DFT results

SOGGA gives ferroelectric LiO3Ta (R3c) (+2.25% shear strain between [0001] and [11-20]) (remark: doubtful) a hole effective mass (harmonic mean over directions) of 2.110 m0. DFT (LDA) gives HgGe2SnSe4 (Cmmm) (on the lattice of HgGe2SnS4) an average DOS within approximately ±0.2 eV of the Fermi level of 0.292 states/eV per atom. DFT (PBEsol) predicts that Cs2Rh2NiS4 (Cmme) (-2.4% biaxial strain in the (001) plane, other dimensions held) has a ΔE vs. the undeformed cell of 6.773 meV/atom and an avg. in-plane stress (+ = tension) of -1.951 GPa. DFT (r2SCAN) predicts that PtY2 (Pnma) has a unit-cell parameter a of 7.155 Å, a cell length b of 4.790 Å, a c of 8.820 Å, a theoretical density of 8.194 g/cm3, a mean nearest-neighbour distance of 2.838 Å and a shortest center-to-vertex distance in the Y coordination polyhedron of 2.821 Å. PET-OMat-S (machine-learned potential) predicts that B2Ti3Zr (P-1) has a transverse elastic wave velocity in the polycrystal of 3.925 km/s and a Debye temperature from elastic constants of 538.3 K. DFT (r2SCAN) predicts that Ag4Ca2Cd3Mg (P-4m2) has an average DOS within approximately ±0.2 eV of the Fermi level of 0.407 states/eV per atom. TPSS gives CaZn (Cmcm) (remark: doubtful: it includes the strain energy of another functional's geometry) a formation energy from the elements of -0.20 eV per atom. DFT (LDA) gives TiPt2S2Se4 (P3m1) (at 0.5 GPa) an average DOS within approximately ±0.2 eV of the Fermi level of 0.287 states/eV per atom.